Simulation summary

HSE gives aluminum incorporated on the gallium sublattice adjacent to magnesium incorporated on the gallium sublattice in wurtzite gallium nitride (charge 0, spin 1/2, about C1 symmetry, nucleus: Mg with 4 N at 2.04 to 2.05 Å, part of the defect, 2.05 Å from the atom with the most spin) (remark: may not be the lowest state of this charge; not fully relaxed; the cell is far too small for this state; the isotropic part lacks core polarization) a principal value of A(²⁵Mg) with the lowest magnitude of 1.68 MHz, an intermediate-magnitude principal value of the ²⁵Mg hyperfine tensor of 2.18 MHz and a largest-magnitude principal value of the ²⁵Mg hyperfine tensor of 2.19 MHz.
HSE gives Na on Mg's site in MgO in Fm-3m (charge 0, spin 1/2, about Cs symmetry, nucleus: Mg with 6 O at 2.02 to 2.13 Å, 2.13 Å from the atom with the most spin) (remark: HSE06, which gave the structure, may spread the hole too far; its structure isn't quite that of the measured centre; the isotropic part lacks core polarization) a principal value of A(²⁵Mg) with the lowest magnitude of 5.75 MHz, an intermediate-magnitude principal value of the ²⁵Mg hyperfine tensor of 7.73 MHz and a largest-magnitude principal value of the ²⁵Mg hyperfine tensor of 7.73 MHz.
HSE predicts that magnesium incorporated on the silicon sublattice adjacent to a silicon antisite on the carbon site in 4H-silicon carbide in P6₃mc (4H polytype, charge +3, spin 1/2, on the quasi-cubic site of C and the quasi-cubic site of Si, about Cs symmetry, nucleus: Mg with 3 C at 2.15 to 2.52 Å and 3 Si at 2.37 to 2.39 Å, part of the defect, 2.37 Å from the atom with the most spin) (remark: the isotropic part lacks core polarization) has a principal value of A(²⁵Mg) with the lowest magnitude of -0.10 MHz, an intermediate-magnitude principal value of the ²⁵Mg hyperfine tensor of -2.56 MHz and a largest-magnitude principal value of the ²⁵Mg hyperfine tensor of -14.3 MHz.
HSE gives germanium incorporated on the aluminum sublattice adjacent to magnesium incorporated on the aluminum sublattice in wurtzite aluminum nitride (charge -1, spin 1/2, about C1 symmetry, nucleus: Mg with 4 N at 2.02 to 2.06 Å, part of the defect, 3.24 Å from the atom with the most spin) (remark: this charge is never the stable one; the isotropic part lacks core polarization) a principal value of A(²⁵Mg) with the lowest magnitude of 0.04 MHz, an intermediate-magnitude principal value of the ²⁵Mg hyperfine tensor of 0.07 MHz and a largest-magnitude principal value of the ²⁵Mg hyperfine tensor of -0.12 MHz.
HSE gives substitutional magnesium adjacent to substitutional nitrogen in cubic diamond (carbon) (charge +1, spin 1, about C3v symmetry, nucleus: Mg with 1 N at 1.80 Å and 11 C at 1.87 to 2.55 Å, part of the defect, 1.87 Å from the atom with the most spin) (remark: the isotropic part lacks core polarization) a principal value of A(²⁵Mg) with the lowest magnitude of 11.2 MHz, an intermediate-magnitude principal value of the ²⁵Mg hyperfine tensor of 11.2 MHz and a largest-magnitude principal value of the ²⁵Mg hyperfine tensor of 22.3 MHz.